First-principles data

With r2SCAN, we obtain for the (10-11) surface of La2Pd6Sn (P-3m1) (film 15.4 angstroms in thickness) a surface energy of 1.15 J/m². With HSE06, we obtain for HfTaFe4 (F-43m) a bulk modulus of 155 GPa. Calculations on substitutional hafnium on the zirconium site in Zr6PtPd (Pm-3) (1 in every 24 substituted) with PET-MAD-S 1.6 (machine-learned potential) yield a substitution energy of 0.06 eV. With WC, we obtain for the (001) surface of YZr4N4 (I4/m) (film 9.1 angstroms in thickness) a work function of 1.99 eV. With PBEsol, we obtain for a slab model of the (11-20) surface of ScMoC2 (roughly 8 angstroms thick, using the ordered phase's crystallographic axes, outermost scandium atoms replaced by lutetium) a net magnetic moment of 0.11 μB per atom. With HISS, we obtain for the (100) surface of Ti7Rh (Immm) (film 4.6 angstroms in thickness) a calculated band gap of 0.00 eV. Calculations on a neutral Ga vacancy (8-fold site) in Ca2Pt4AgGa3 (P-4m2) (30-atom cell, from the pure elements) with PET-OMAD-S (machine-learned potential) yield a formation energy of 1.84 eV. With SOGGA11, we obtain for HfMn2O3 (P-62c) a net magnetic moment of 1.23 μB per atom. With PBEsol, we obtain for CuNi3Sn2Sb (Cm) an elastic Debye temperature of 300.8 K. Calculations on the (111) surface of BaBi3 (Pm-3m) (film 5.8 angstroms in thickness) with r2SCAN yield a mean distance to the nearest neighbour of 3.259 Å, a distance between the film's outermost nuclei of 3.552 Å and a shortest distance between two atoms of 3.135 Å. Calculations on Co5Pt3Ni6 (P3m1) with r2SCAN yield a formation energy of 0.04 eV per atom. Calculations on the (100) surface of SrScPt2Zn (I-4m2) (film 8.3 angstroms in thickness) with HSE06 yield a work function of 3.29 eV. With r2SCAN+D3(BJ), we obtain for substitutional scandium on the zirconium site in Hf2ZrS4Se2 (P1) (1 in every 4 substituted) a lattice constant a of 3.681 Å, a lattice constant b of 5.927 Å, a lattice constant c of 9.732 Å, a mean distance from the doped site to its 6 nearest neighbours of 2.610 Å and a change in volume per atom of -1.310 %. Calculations on substitutional lutetium on the lanthanum site in monoclinic LaNbO4 (1 in every 4 substituted) with PBEsol yield a substitution energy of 0.44 eV. Calculations on the (100) surface of Nb8Mn (I4/mmm) (film 9.7 angstroms in thickness) with optPBE-vdW yield a calculated band gap of 0.00 eV. With HSE06, we obtain for substitutional boron on the carbon site (site 2 of 5) in TaNb9C5 (P3m1) (doped with 20% boron) a density of states within about 0.4 eV of the Fermi level of 0.344 states/eV per atom. With LDA, we obtain for the (100) surface of Ag2CuSnTe4 (I-42m) (film 15.3 angstroms in thickness) a work function of 4.90 eV. Calculations on the (10-10) surface of Ta2Mo (P-3m1) (film 11.9 angstroms in thickness) with vdW-DF3-opt1 yield a density of states within about 0.2 eV of the Fermi level of 0.924 states/eV per atom. Calculations on the (001) surface of Cs2CaF4 (I4/mmm) (7.4 Å film) with HSE06 yield a calculated band gap of 6.81 eV. With HSE06, we obtain for the (100) surface of D022 WNi3 (film 7.1 angstroms in thickness) a calculated band gap of 0.00 eV. With r2SCAN+rVV10, we obtain for a sheet of Hf2Pt3S7Se3 (Cm) (1 layer) (remark: doubtful: it includes the strain energy of another functional's geometry) a formation energy of -0.87 eV per atom. With SOGGA, we obtain for the (11-20) surface of TaCoNiSi3 (R3m) (3.9 Å film) (remark: doubtful: it includes the strain energy of another functional's geometry) a surface energy of 2.26 J/m². With PBEsol, we obtain for a neutral Fe-on-P antisite in Fe5GaP (P4/mmm) (28-atom cell) a mean outward shift of the defect site's first shell of neighbours of 0.044 Å and a largest shift of a host atom of 0.096 Å. With SevenNet-l3i5 (machine-learned potential), we obtain for substitutional hafnium on the vanadium site (next to 2 Ti, 3 V and 9 W) in Ti2V5W5 (P3m1) (1 in every 15 substituted) a substitution energy of 0.23 eV. With SCAN, we obtain for Ru4Ga (I4/m) a density of states within about 0.4 eV of the Fermi level of 1.134 states/eV per atom. With r2SCAN, we obtain for a neutral Ga-on-Sb antisite in Ga4As3Sb (I-42m) (32-atom cell) a mean outward shift of the defect site's first shell of neighbours of -0.109 Å and a largest shift of a host atom of 0.109 Å. Calculations on SnGeSiO6 (P312) with HSE06 yield a formation energy of -2.08 eV per atom. With HSE06, we obtain for the (100) surface of HfZrN2O (I4mm) (8.0 Å film) a calculated band gap of 3.51 eV. Calculations on Ti4AlCNO (Imm2) with HSEsol yield a calculated band gap of 0.00 eV. With HSE06+D3(BJ), we obtain for substitutional chlorine on the selenium site (6-fold site) in Bi8Se3 (C2/m) (1 in every 9 substituted) a calculated gap between filled and empty levels of 0.000 eV. Calculations on the (110) surface of CuZnAs (F-43m) (film 10.1 angstroms in thickness) with r2SCAN+rVV10 yield a density of states within about 0.2 eV of the Fermi level of 0.195 states/eV per atom. Calculations on the (100) surface of FeCo8 (I4/mmm) (film 14.8 angstroms in thickness) with r2SCAN yield a net magnetic moment of 1.90 μB per atom.